Calculated properties

La2AgO2 in I4/mmm; r2SCAN meta-GGA; average net Bader charge per Ag atom: -1.13 e; average net Bader charge per La atom: 1.93 e; average net Bader charge per O atom: -1.36 e